DFT results

Within r²SCAN, a (11-20) thin film of NiPd (about 8 Å thick, with Ru for the outermost Pd) is found to have a density of states within about 0.2 eV of the Fermi energy of 0.841 states/eV per atom, a spin polarization ratio near the Fermi energy of -68.77 % and a largest local magnetic moment (spin contribution) of 2.345 μ_B. Within GGA-PBEsol, InNiO3 (R3c) (remark: doubtful) is found to have an atomic volume of 10 Å³ per atom.